Task: estimate the r²SCAN result for Cs8Mg4(TeO4)(SeO4)7·24H2O (P1).
Answer: cell volume per atom 12.4 Å³/atom

Task: estimate the r²SCAN result for cubic La6FeSn2 (Fm-3m, cubic).
Answer: cell volume per atom 30.9 Å³/atom

Q: What does r²SCAN give for orthorhombic Pd5Ga2 (Pnma, orthorhombic)?
A: The net spin moment is 0.00 μ_B/atom.

Q: What does r²SCAN give for tetragonal NiGa5 (I4/mcm, tetragonal)?
A: The net spin moment is 0.00 μ_B/atom.